{"compound": "LiCaIn2", "space_group": "F-43m", "method": "MACE-MPA-0 (machine-learned potential)", "remark": "without LO-TO splitting", "highest zone-center phonon [cm-1]": 245}